| crystal | system | theory | remark | ⁷¹Ga quadrupole coupling C_Q (eQV_zz/h) [MHz] |
|---|---|---|---|---|
| low-density a-InGaZnO₄ (ρ = 5.24 g/cm³) | Ga atom (bonded to 4 O; 3.80 Å from the defect) at an O vacancy holding one H (charge -1; as H on metal; the missing O was bonded to 1 Ga and 2 Zn; nearest metals Zn at 1.3 Å, Zn at 1.6 Å, Ga at 1.7 Å, In at 3.1 Å and Zn at 3.5 Å) | LAK on r2SCAN geometries | such values missed their lab check; a learned potential made the glass; metals trap two of the electrons, and in HSE06 such forms are almost never as stable as charge +1 | -19.7 |